* m-zirconium(IV) oxide, F incorporated on the O sublattice paired with C incorporated on the O sublattice (FO–CO), charge 0, spin 1/2, on the O site with 4 Zr at a mean 2.21 Å and the O site with 3 Zr at a mean 2.09 Å, about C1 symmetry, nucleus: Zr with 6 O at 2.08 to 2.26 Å and 1 C at 2.27 Å, 2.27 Å from the atom with the most spin: PBEsol on HSE06 geometries (remark: this charge is never the stable one; the isotropic part is numerically unsure by about 3 MHz; the isotropic part lacks core polarization) isotropic hyperfine parameter a for zirconium-91 -32.2 MHz
* hafnium zirconate (space group Pc), N incorporated on the O sublattice paired with F incorporated on the O sublattice (NO–FO), polar orthorhombic phase, Hf and Zr in alternate (001) planes, charge -1, spin 1/2, on the O site with 1 Hf and 2 Zr at a mean 2.11 Å and the O site with 2 Hf and 2 Zr at a mean 2.19 Å, about C1 symmetry, nucleus: Zr with 6 O at 2.11 to 2.41 Å and 1 F at 2.17 Å, with the most spin: HSE06 (remark: hardly checked against measurements for such a metal; much of the isotropic part may be the PAW potential's error; the isotropic part is numerically unsure by about 3 MHz; the orbital term is left out, and may be large; the isotropic part lacks core polarization) isotropic hyperfine parameter a for zirconium-91 81.3 MHz